Simulation summary

hexagonal Cu1 Mg1 O2 (P6̄m2, hexagonal) by GGA-PBEsol -> N(EF) 0.474 states/eV per atom, mean Fermi velocity ⟨vF⟩ 2.820 10⁵ m/s, spin polarization ratio near the Fermi energy 20.79 %, max. atomic spin moment ms 0.230 Bohr magnetons
triclinic C4 Ca1 Zr1 (P1̄, triclinic), +3.6% biaxial strain in the (001) plane, other dimensions held by GGA-PBEsol -> N(EF) 0.288 states/eV per atom, E(ε) − E(0) 25.65 meV per atom, average in-plane stress (tensile positive) 8.415 GPa
cubic As1 Cu6 Pt1 (Fm3̄m, cubic) by vdW-DF-cx -> N(EF) 0.357 states/eV per atom
trigonal Se1 Sn1 Te1 (P3m1, trigonal), at 2 GPa by PBE+D3(BJ) -> N(EF) 0.494 states/eV per atom, mean Fermi velocity ⟨vF⟩ 7.693 10⁵ m/s
RbYCr2O6 (P4/mmm), -2.4% uniaxial strain along [100] by RPBE -> N(EF) 0.399 states/eV per atom, spin polarization ratio near the Fermi energy 100 %, max. atomic spin moment ms 1.902 Bohr magnetons
monoclinic Se4 Sn1 Zr1 (P2/m, monoclinic) by r2SCAN meta-GGA -> N(EF) 0.166 states/eV per atom
TiS2 (P63/mmc), at 4 GPa by PW91 -> N(EF) 0.293 states/eV per atom
orthorhombic Si1 Te2 Ti1 (Pmm2, orthorhombic), at 1.5 GPa by GGA-PBE -> N(EF) 0.517 states/eV per atom
tetragonal Cu1 Ga1 S6 Ti2 (P4/mmm, tetragonal) by GGA-PBE (remark: doubtful) -> N(EF) 0.444 states/eV per atom
VNbN2 (P-6m2) by GGA-PBEsol -> N(EF) 0.307 states/eV per atom, mean Fermi velocity ⟨vF⟩ 3.240 10⁵ m/s
Sn (Fm-3m) by DFT-LDA -> N(EF) 0.524 states/eV per atom
TaNbC (P3m1), +3% biaxial strain in the (11-20) plane by GGA-PBEsol -> N(EF) 0.231 states/eV per atom, E(ε) − E(0) 36.31 meV per atom, average in-plane stress (tensile positive) 13.85 GPa
tetragonal Ir1 Mn1 Pb2 Y2 (P4̄m2, tetragonal) by GGA-PBE -> N(EF) 0.861 states/eV per atom, spin polarization ratio near the Fermi energy 48.50 %, max. atomic spin moment ms 3.579 Bohr magnetons
cubic Co1 Lu2 O6 Ti1 (Fm3̄m, cubic) by GGA-PBEsol -> N(EF) 0.235 states/eV per atom, spin polarization ratio near the Fermi energy 84.35 %, max. atomic spin moment ms 0.735 Bohr magnetons
trigonal Mo1 Se3 Sn1 Te1 (P3m1, trigonal) by PBE+D3(BJ) -> N(EF) 0.300 states/eV per atom
inverse perovskite Sc₃InN by GGA-PBE -> N(EF) 0.488 states/eV per atom, GH 80.08 GPa, polycrystalline Young's modulus (Hill) 191.1 GPa, C11 205.6 GPa, C12 52.93 GPa, C44 82.68 GPa
antiperovskite Fe₃NiN, at 4.5 GPa by GGA-PBEsol -> N(EF) 1.331 states/eV per atom, spin polarization ratio near the Fermi energy -43.03 %, max. atomic spin moment ms 1.838 Bohr magnetons
monoclinic Cd1 Cu3 O4 (Pm, monoclinic) by r2SCAN meta-GGA -> N(EF) 0.534 states/eV per atom
orthorhombic Nb1 O4 V1 (Cmmm, orthorhombic) by GGA-PBEsol -> N(EF) 0.543 states/eV per atom, spin polarization ratio near the Fermi energy 82.33 %, max. atomic spin moment ms 1.482 Bohr magnetons
tetragonal Ge2 Nb1 (I4/mmm, tetragonal), started as MoSi2 type by GGA-PBE -> N(EF) 0.312 states/eV per atom, mean Fermi velocity ⟨vF⟩ 7.110 10⁵ m/s, relative energy vs. the Fddd polymorph 32.23 meV per atom
monoclinic Au3 Lu1 Pt1 Zr1 (Cm, monoclinic), at 16 GPa by GGA-PBE -> N(EF) 0.343 states/eV per atom
hexagonal Ir1 Pd3 (P6̄m2, hexagonal), at 2 GPa by GGA-PBE -> N(EF) 1.755 states/eV per atom
delta′-NbN, started as P63/mmc by DFT-LDA -> N(EF) 0.205 states/eV per atom, mean Fermi velocity ⟨vF⟩ 4.563 10⁵ m/s
trigonal Re1 S3 Se1 Sn1 (P3m1, trigonal), at 0.5 GPa by DFT-LDA -> N(EF) 0.410 states/eV per atom, spin polarization ratio near the Fermi energy 80.91 %, max. atomic spin moment ms 0.832 Bohr magnetons
trigonal Mo1 S1 Se3 V1 (P3m1, trigonal), on the lattice of WMoSe3S by GGA-PBEsol -> N(EF) 0.218 states/eV per atom, spin polarization ratio near the Fermi energy -23.71 %, max. atomic spin moment ms 1.044 Bohr magnetons
trigonal Ca1 Cd4 Sb4 Sr1 (P3̄m1, trigonal), +0.5% biaxial strain in the (0001) plane by GGA-PBEsol -> N(EF) 0.016 states/eV per atom, E(ε) − E(0) 0.307 meV per atom, average in-plane stress (tensile positive) 0.450 GPa
trigonal Pt1 Se1 Te1 (P3m1, trigonal), at 1 GPa by rVV10 -> N(EF) 0.372 states/eV per atom
RbAu5 (P6/mmm), on the lattice of KAu5 by DFT-LDA -> N(EF) 0.227 states/eV per atom
trigonal Ge2 Si1 Sn1 (P3m1, trigonal), +2% biaxial strain in the (0001) plane by DFT-LDA -> N(EF) 0.070 states/eV per atom, E(ε) − E(0) 8.806 meV per atom, average in-plane stress (tensile positive) 2.876 GPa
tetragonal Ag1 N1 Na2 (P4/mmm, tetragonal) by MS2 -> N(EF) 0.224 states/eV per atom, mean Fermi velocity ⟨vF⟩ 2.237 10⁵ m/s
hexagonal Ge1 Sn1 (P6₃/mmc, hexagonal) by GGA-PBEsol (remark: doubtful) -> N(EF) 0.462 states/eV per atom, mean Fermi velocity ⟨vF⟩ 10.65 10⁵ m/s
cubic Cu1 Ni2 Sn1 (Fm3̄m, cubic) by r2SCAN meta-GGA -> N(EF) 0.517 states/eV per atom, mean Fermi velocity ⟨vF⟩ 6.558 10⁵ m/s